Simulation summary

The reaction MoF6 → MoF5* + F* at a full inhibitor layer of butanal (bound by butanal → C4H7O* + ½ H2; 4.0 per nm²) on clean W(110) surface (surface cell area 1.48 nm², p = 10 Pa) was studied in transition-state theory on r²SCAN+rVV10 (remark: not checked against measurements; from a constrained structure, not a true saddle; the adsorbed precursor is ionized, so this holds only at about one per cell; the top may be a constrained point on the way into the layer; with estimated vibrations), where its lg(A/s⁻¹) for the forward reaction of the adsorbed reactant, T = 400 °C equals 12.0 and its decadic logarithm of the rate coefficient in s⁻¹ for reaction out of the adsorbed state at 400 °C equals 10.2.